DFT results

monoclinic Cu2Ag7 [No. 12] was studied in r2SCAN meta-GGA, where its average volume per atom equals 16.0 Å^3/atom.
Within r²SCAN+rVV10, monoclinic CoCrTe2 [No. 14] is found to have an average volume per atom of 23.9 Å^3/atom.
MnPt3Ge [P-1] was studied in r2SCAN meta-GGA, where its average volume per atom equals 15.3 Å^3/atom.
hexagonal GdCdGa [No. 189] was studied in r2SCAN meta-GGA, where its average volume per atom equals 22.5 Å^3/atom.
tetragonal Co3Ni12Ir [No. 123] was studied in r2SCAN meta-GGA, where its average volume per atom equals 10.9 Å^3/atom.
monoclinic Ca4Pd2Zn3 [No. 12] was studied in r2SCAN meta-GGA, where its average volume per atom equals 23.8 Å^3/atom.
ZrTaAg [P4/nmm] was studied in r2SCAN meta-GGA, where its average volume per atom equals 19.2 Å^3/atom.
Within r2SCAN meta-GGA, monoclinic Mg4In2Ga5 [No. 10] is found to have an average volume per atom of 19.9 Å^3/atom.
Within r²SCAN+rVV10, monoclinic LiPbI3 [No. 11] is found to have an average volume per atom of 38.6 Å^3/atom.
orthorhombic Er3Ga5 [No. 62] was studied in r2SCAN meta-GGA, where its average volume per atom equals 20.3 Å^3/atom.
trigonal CuZnSe2 [No. 156] was studied in r2SCAN meta-GGA, where its average volume per atom equals 21.4 Å^3/atom.
Within r²SCAN+U, monoclinic CuMnP2O7 [No. 5] is found to have an average volume per atom of 11.2 Å^3/atom.